Computed values

Crystal & Space group & Case & Method & Remark & Result \\
\hline
CuAl2 & I4/mcm & N-O interstitial pair, θ phase structure, 96-site supercell, 2.65 Å apart, sharing 2 host neighbours, N beside 4 Al, O beside 4 Al & r2SCAN & - & change in total relaxation volume on association of the two defects -0.3 Å3; greatest distance moved by a host atom 0.22 Å; q_Bader(N) -2.37 e; d_min(N-Al) 1.87 Å; q_Bader(O) -1.80 e; d_min(O-Al) 1.85 Å \\
amorphous Ga2O3 & - & O atom (bonded to 3 Ga at 1.81 to 1.93 Å), defect-free, quenched sample 4 & HSE06 on r²SCAN geometries & such values missed their lab check; a learned potential made the glass & ¹⁷O quadrupole coupling constant (C_Q) 6.48 MHz \\
amorphous HfO2 with 6.7 OH/nm² & - & inhibitor layer of butanoic acid (bound by nPrCOOH + OH* → C4H7O2* + H2O), 1.19 nm² cell & HSE06-D3(BJ)//r²SCAN+rVV10 & r2SCAN+rVV10 missed its lab check on layers' densities and losses; one patch of a glass that a learned potential made & saturation coverage θ_sat (filled until no sites remain or further molecules gain over 1.0 eV less than the first) 5.0 molecules per nm² \\
pristine (100) surface of TiN & - & MoO2Br2 adsorbed on a full inhibitor layer of bis(dimethylamino)dimethylsilane (bound by SiMe2(NMe2)2 → SiC4H12N* + C2H6N*; 1.1 per nm²), 1.78 nm² cell & transition-state theory on optB88-vdW//r²SCAN+rVV10 & not checked against measurements; with estimated vibrations & activation energy of non-dissociative desorption at 400 °C (Arrhenius) 3.58 eV; log10 of the rate constant for non-dissociative desorption in s⁻¹ at 250 °C -15.4; log10 of the rate constant for non-dissociative desorption in s⁻¹ at 400 °C -7.7; log10 of the rate constant for non-dissociative desorption in s⁻¹ at 550 °C -2.9 \\
bare GaAs(110) & - & band of the Hf-Cl stretch of Cl bonded to Hf (the higher in wavenumber of 2 such; one mode per cell) at the reacting site after the step HfCl4 → HfCl3* + Cl*, 1.4 nm² cell & r²SCAN+rVV10 & the product may have lower forms & mean bond distance of the stretching bonds 2.285 Å; Cartesian interatomic force constant along the bond 17.6 eV/Å² \\
3C-SiC crystal (F-43m) with 3.0×10²¹ antimony atoms per cubic centimeter incorporated on 6.25% of its carbon sites & - & periodic array of neutral dopants, at the undoped r2SCAN lattice, no spin-orbit coupling & LAK on r²SCAN geometries & not checked against measurements; the mass is rough, as the band is strongly mixed & ratio of doped to pristine band group velocity at the Fermi level, with supercell folding corrected for 1.05 \\
methyl-functionalized amorphous SiO2 (model of SiOCH) with 2.8 Si-CH3/nm² and 1.4 OH/nm² & - & H2 adsorbed on a full inhibitor layer of methanesulfonic acid (bound by MeSO3H + OH* → CH3SO3* + H2O; 0.7 per nm²), 1.45 nm² cell & ωB97M-V//r²SCAN+rVV10 & r2SCAN+rVV10 missed its lab check on layers' densities and losses; one patch of a glass that a learned potential made; the slab may have a lower form & ΔE_ads for the molecularly adsorbed state (negative = stable) -0.09 eV \\
bare, unpassivated (110) NiAl & - & C atom (bonded to 3 H and C; one of 3 alike) of intact adsorbed AlEt3, coverage 1.08 per nm² & RPBE ΔSCF on r²SCAN+rVV10 geometries & not checked against measurements; the hole is probably overscreened in this small cell; a charge-transfer final state, so the main line may lie higher & core-level C 1s binding-energy shift (relative to C bonded to 3 H and C in gaseous AlEt3, after adding the adsorbate-free surface's work function) -1.16 eV \\
ScSi(021) & Cmcm & outer planes as cut: Sc/Si/Si/Sc at depths of 0.0/1.1/1.6/2.8 Å, axes: 4.0 × 9.9 × 3.7 Å & rev-vdW-DF2 & not checked against measurements & surface energy γ 2.0 J m-2 \\
cristobalite-like GeSe2 & I-42d & W on Ge's site & r²SCAN+rVV10 with HSE06 band edges & spin-orbit coupling matters here, and is left out; less sure for a partly filled d or f shell; a charge may not be stable & (+/2+) CTL above the VBM 0.21 eV; (+/2+) CTL below the CBM 2.17 eV \\
amorphous phase of In-Ga-Zn-O with 10:1:1 cation stoichiometry & - & H atom (neighbours In at 1.84 Å (which has 4 O), In at 1.90 Å (5 O); nearest O at 2.52 and 2.56 Å) at interstitial H (charge -1; as H on metal; nearest metals In at 1.8 Å, In at 1.9 Å, Ga at 3.1 Å, Ga at 3.3 Å and In at 3.3 Å) & HSE06 on r²SCAN geometries & such values missed their lab check, which had only other elements; a learned potential made the glass; usually not the lowest form at this charge; includes a lasting rearrangement of the glass & ²H C_Q 0.077 MHz; asymmetry parameter η of the electric field gradient tensor 0.09 \\
gas-phase dissociative ionization e⁻ + HiPr-fmd → CH3CHNCHNHCH(CH3)2⁺ + CH3 + 2 e⁻ & - & parent molecule: N,N'-diisopropylformamidine & ωB97M-V//ωB97X-D3(BJ) & - & thermochemical reaction threshold ΔE(0 K) 8.74 eV \\
Pt in place of one Ir atom 3.5 Å below the Si-terminated IrSi(011) surface & - & axes b < a < c & BEEF-vdW on rescaled rev-vdW-DF2 geometries & the same calculation in rev-vdW-DF2 missed its lab check on pure metals & E_f(Pt_Ir) with respect to solid Pt and Ir -0.16 eV \\
rutile TiO2 supercell of 12 formula units containing 1 titanium vacancy and 4 Ta substituting for Ti & - & lowest arrangement found, stress-free, space group Pm & r²SCAN+rVV10 & not checked against measurements; the rutile cell can't hold a distortion that may lower it & CN_eff(Ta) 5.6; maximum displacement of tantalum atoms from their ideal sites 0.19 Å; maximum displacement of oxygen atoms from their ideal sites 0.21 Å \\
InGaZnO4 & P2/m & aluminum–nitrogen defect pair (Al_{Zn}–N_{O}), with its cations ordered, in its lowest form at each charge & HSE06 & the supercell may bias an open shell's anisotropy; not checked against measurements & ΔE_form at ε_vol = -1.5% (hydrostatic), q = +1, EF at VBM -11 meV; ΔE_form at ε_vol = +1.5% (hydrostatic), q = +1, EF at VBM 7 meV; change in defect formation energy at -2% biaxial strain in the (001) plane for charge state +1, with the Fermi level at the VBM -230 meV; change in defect formation energy at +2% biaxial strain in the (001) plane for charge state +1, with the Fermi level at the VBM 196 meV; ΔE^f (q = +1, EF = Ev, σ ∥ [100], ε = -1%) -32 meV; ΔE^f (q = +1, EF = Ev, σ ∥ [100], ε = +1%) 31 meV \\
scission of surface-bound C2H6 to 2 surface CH3 on the silicon-terminated (112) facet of tetragonal WSi2 & - & - & harmonic transition-state theory on RPBE//rev-vdW-DF2 & the reactant is unbound in this method, so this means little & base-10 logarithm of the forward reaction rate constant in s⁻¹ at 200 °C -8.1; base-10 logarithm of the forward reaction rate constant in s⁻¹ at 300 °C -4.5; base-10 logarithm of the forward reaction rate constant in s⁻¹ at 400 °C -1.9 \\
clean (111) face of CoSi2 exposing a Si-Co-Si triple layer & - & reaction MoO2Cl2 → MoO2Cl* + Cl*, 1.10 nm² cell, gas at 10 Pa & transition-state theory on optB88-vdW//r²SCAN+rVV10 & r2SCAN+rVV10 missed its lab check on sticking probabilities; a higher saddle may lie on the way; other bonds change too; the adsorbed molecule has a nearly broken bond; the product can fall back, so it assumes a further step that takes 1 s & lg(r_net / s⁻¹) per site, competing pathways excluded, T = 150 °C -2.7; lg(r_net / s⁻¹) per site, competing pathways excluded, T = 250 °C -2.2; lg(r_net / s⁻¹) per site, competing pathways excluded, T = 350 °C -1.9; lg(r_net / s⁻¹) per site, competing pathways excluded, T = 450 °C -1.7 \\
amorphous phase of In-Ga-Zn-O with 2:2:1 cation stoichiometry & - & O atom (bonded to 1 In and 2 Ga at 1.87 to 2.22 Å), defect-free, quenched sample 8 & HSE06 on r²SCAN geometries & such values missed their lab check; a learned potential made the glass & ¹⁷O quadrupole coupling constant (C_Q) 6.89 MHz \\
gas-phase dissociation SiH2(SMe2) → SiH2 + Me2S & - & - & B2GP-PLYP-D3(BJ)//ωB97X-D3(BJ) & not checked against measurements & D_0 1.15 eV \\
one cesium atom on a free-standing graphene sheet with a 21.8° tilt boundary of 5- and 7-membered carbon rings & - & - & rev-vdW-DF2 on r²SCAN+rVV10 geometries & the same calculation in r2SCAN+rVV10 missed its lab check & binding energy at the most stable site, relative to the free atom (positive = bound) 2.01 eV; energy at the top of the pass-through barrier, relative to the atom far from the sheet 13.44 eV; most favourable site energy, adatom on the perfect sheet taken as zero -0.48 eV; energy change from an adatom on the pristine sheet to the transition state for crossing the sheet 14.97 eV \\
gaseous AlCl2(dmp) & - & name: dichloro(3-dimethylaminopropyl)aluminium & ωB97M-V//ωB97X-D3(BJ) & not checked against measurements & vertical IP 9.51 eV; ionization energy (adiabatic) 8.39 eV \\
ferroelectric LiTaO3 & R3c & Cl on O's site, with the pure elements as reservoirs & rev-vdW-DF2 with HSE06 band edges & not converged with the cell's size; not checked against measurements & formation energy with the Fermi level at midgap 2.27 eV; stable charge state q at midgap EF 1 e \\
rutile TiO2 codoped with 1 Al_Ti and 1 Ta_Ti per 8 f.u. & - & lowest arrangement found, (101) film clamped to the lattice of SnO2, space group P1, the ideal rutile cell's axes & LDA & not checked against measurements; for one orientation of the dopants & length of lattice vector a 4.709 Å; unit cell parameter b 4.725 Å; c 2.907 Å; unit-cell volume per formula unit (V/Z) 32.26 Å3; maximum angular distortion of the unit cell from 90° 4.0 degrees \\
the reaction Al(N(CH3)2)F* → AlF* + N(CH3)2* on Al-terminated γ-TiAl(110) & - & - & rev-vdW-DF2 & this method missed its lab check & forward activation barrier from the adsorbed reactant 0.89 eV \\